According to r²SCAN+D4, MgCdCu3Ga (P63mc) has a computed Eg of 0.00 eV. According to HSE, a (1 0 0) slab of monoclinic Cd2Cu2Ba2S5 (C2/m, no. 12) (6.6 Å thick layer) has a mean distance to the closest neighbouring atom of 2.518 angstrom, a film thickness t from the outermost nuclear positions of 4.099 angstrom and a shortest nearest-neighbor distance of 2.305 angstrom.